DFT results

[DFT (r2SCAN)] FrLuSe₂(11-20) surface (space group R-3m, No. 166), 8.2 Å slab: surface energy σ = 0.43 J m-2
[DFT (PBEsol)] TiMnFePt (space group F-43m), (110) surface, 4.2 Å film (remark: doubtful): surface energy σ = 2.15 J m-2
[DFT (PBEsol)] CaMgY₂(110) surface (space group P4/mmm, No. 123), 5.3 Å slab: surface energy σ = 0.81 J m-2
[SevenNet-0 (machine-learned potential)] BaCuSF (barium copper sulfide fluoride) (space group P4/nmm, No. 129), (100)-oriented surface, 4.0 Å slab: surface energy σ = 0.40 J m-2
[DFT (PBEsol)] Pt₅Al(10-10) surface (space group P-62m, No. 189), 4.1 Å slab: surface energy σ = 2.33 J m-2
[PET-MAD-S 1.6 (machine-learned potential)] ordered In₀.₆Ga₀.₄Te(110) surface (space group I4/mmm, No. 139), 6.1 Å slab: surface energy σ = 0.17 J m-2
[HISS] ZrCuGe(001) surface (space group Pnma, No. 62), 11.0 Å slab (remark: doubtful: it includes the strain energy of another functional's geometry): surface energy σ = 2.28 J m-2
[hybrid DFT (HSE06)] Zr₃Nb₂N₅(110) surface (space group C2/m, No. 12), 12.0 Å slab (remark: doubtful: it includes the strain energy of another functional's geometry): surface energy σ = 2.30 J m-2
[DFT (LDA)] PuRu(110) surface (space group Pm-3m, No. 221), 14.1 Å slab (remark: doubtful: it includes the strain energy of another functional's geometry): surface energy σ = 1.47 J m-2
[LDA (VWN)] Ti3WRu2 (space group P4/mmm), (110) surface, 8.7 Å film (remark: doubtful: it includes the strain energy of another functional's geometry): surface energy σ = 2.98 J m-2
[DFT (LDA)] Ba₂MoO₄(001) surface (space group I4/mmm, No. 139), 13.5 Å slab (remark: doubtful: it includes the strain energy of another functional's geometry): surface energy σ = 0.60 J m-2
[PET-OMat-S (machine-learned potential)] Ti₂Co₃Al₂(11-20) surface (space group R3m, No. 160), 5.5 Å slab (remark: doubtful: the cells may differ in a second way, such as a distortion that only some of them made, so their differences needn't come from the stated change): surface energy σ = 1.46 J m-2
[hybrid DFT (HSE06)] SrAu₂Ga(10-10) surface (space group P6₃/mmc, No. 194), 11.7 Å slab (remark: doubtful: it includes the strain energy of another functional's geometry): surface energy σ = 0.99 J m-2
[vdW-DF-C09] LiC₂HO₂(010) surface (space group P-1, No. 2), 9.4 Å slab: surface energy σ = 0.49 J m-2
[hybrid DFT (HSE06)] GdP (gadolinium monophosphide) (space group Fm-3m, No. 225), (001)-oriented surface, 11.3 Å slab (remark: doubtful: it includes the strain energy of another functional's geometry): surface energy σ = 0.72 J m-2
[optB86b-vdW] Sc₂RhZn(110) surface (space group Fm-3m, No. 225), 4.6 Å slab (remark: doubtful: it includes the strain energy of another functional's geometry): surface energy σ = 1.42 J m-2
[r²SCAN+rVV10] ScCoTiSi2 (space group C2/m), (010) surface, 5.8 Å film: surface energy σ = 2.54 J m-2
[BEEF-vdW] Sc₂NO(110) surface (space group C2/c, No. 15), 9.5 Å slab (remark: doubtful: it includes the strain energy of another functional's geometry): surface energy σ = 1.75 J m-2
[DFT (PBEsol)] TiRuRhIn(110) surface (space group F-43m, No. 216), 8.8 Å slab: surface energy σ = 2.07 J m-2
[r²SCAN+SOC] HfPtPdCu(100) surface (space group I-4m2, No. 119), 5.9 Å slab: surface energy σ = 2.23 J m-2
[WC] VOF (vanadium(III) oxyfluoride) (space group P4₁2₁2, No. 92), (001)-oriented surface, 9.1 Å slab (remark: doubtful: it includes the strain energy of another functional's geometry): surface energy σ = 1.29 J m-2
[DFT (r2SCAN)] ZrTiO4 (space group I41md), (110) surface, 7.1 Å film: surface energy σ = 1.13 J m-2
[DFT (PBEsol)] BaAg₂Sb₂(110) surface (space group P4/nmm, No. 129), 7.2 Å slab: surface energy σ = 0.65 J m-2
[rev-vdW-DF2] Hf₂CSe(11-20) surface (space group P6₃/mmc, No. 194), 8.5 Å slab (remark: doubtful: it includes the strain energy of another functional's geometry): surface energy σ = 2.41 J m-2